DFT results

amorphous In-Ga-Zn-O (In:Ga:Zn = 2:1:1), O atom (bonded to 1 In, 1 Ga and 1 Zn; 2.72 Å from the defect) at interstitial H (charge +1; as a hydroxyl; nearest metals Zn at 2.5 Å, In at 2.6 Å, In at 2.7 Å, In at 2.9 Å and In at 3.2 Å)
functional: HSE06 on r2SCAN geometries
remark: such values missed their lab check; a learned potential made the glass
nuclear quadrupole coupling constant C_Q of ¹⁷O: 4.50 MHz

amorphous InGaZnO4 cooled from the melt at 3 K/ps, O atom (bonded to 1 In, 1 Ga and 2 Zn at 1.84 to 2.36 Å), no defects, quench #4
functional: r2SCAN with semicore states
remark: such values missed their lab check; a learned potential made the glass
nuclear quadrupole coupling constant C_Q of ¹⁷O: -3.89 MHz

amorphous In-Ga-Zn-O (In:Ga:Zn = 1:2:1), O atom (bonded to 2 Ga; 3.09 Å from the defect) at an O vacancy (charge 0; the missing O was bonded to 3 Ga; nearest metals Ga at 1.6 Å, Ga at 1.6 Å, Ga at 2.4 Å, Ga at 3.2 Å and Zn at 3.4 Å)
functional: DFT-r2SCAN
remark: such values missed their lab check; a learned potential made the glass
nuclear quadrupole coupling constant C_Q of ¹⁷O: -5.56 MHz
electric-field-gradient (EFG) asymmetry η: 0.69

In-Zn-O in the amorphous phase (In:Zn at. ratio 1:3), O atom (bonded to 1 In and 3 Zn; 2.66 Å from the defect) at interstitial H (charge +1; as a hydroxyl; nearest metals Zn at 2.3 Å, Zn at 2.4 Å, Zn at 2.5 Å, Zn at 2.6 Å and Zn at 2.7 Å)
functional: LAK on r2SCAN geometries
remark: such values missed their lab check; a learned potential made the glass
nuclear quadrupole coupling constant C_Q of ¹⁷O: -1.25 MHz